Calculated properties

At the HSE06 hybrid DFT level, H_{i} in α-Al2O3 (charge +1) shows a 3rd shortest H–Al interatomic distance of 2.30 angstrom and a k_stretch(H–Al) for the 3rd nearest Al of 2.4 eV/Å².